DFT results

Lu7HfW11SbO48 [P1] | hybrid DFT (HSE06) | calculated energy band gap 5.63 eV
RuOF2 [P6/mmm] | DFT (r2SCAN) | B0 50 GPa
TlBa6Lu2Ta3O18 [P-3] | hybrid DFT (HSE06) | calculated energy band gap 4.87 eV
Fe3Si4O10(OH)2 [P1] | r2SCAN+U+rVV10 (remark: the magnetic order is undecided) | magnetization M 0.57 μB/atom